Computed values

Calculations on the reaction MoO2Cl2(g) + 3/2 Si2H6(g) → Mo(s) + SiCl2(g) + 2 SiO(g) + 9/2 H2(g) with CCSD(T) with measured sublimation enthalpies yield a reaction enthalpy at 298 K of 1.56 eV.